- tetragonal CaZn4 in No. 139: DFT (r2SCAN) electron-phonon interaction constant λel-ph 0.57, Σλ_ν/λ for the three lowest phonon branches (ν = 1–3) 46 %, superconducting Tc 1.3 K, anisotropic superconducting transition temperature 1.4 K, McMillan Tc 1.6 K, Tc (Allen-Dynes) 1.6 K